Simulation summary

HSE03+SOC gives Nb3Ta3B8 (P-1) (remark: doubtful: it includes the strain energy of another functional's geometry) an excess enthalpy over a mechanical mixture of Immm Ta3B4 and Immm Nb3B4 of -2.348 meV/atom.